## Hf3 S4 Se2 Sn1 Te2, ultrathin sheet
GGA-PBEsol results
remark: doubtful: it includes the strain energy of another functional's geometry
energy of mixing from Sn2S2SeTe and Hf2S2SeTe as such sheets: 18.00 meV/atom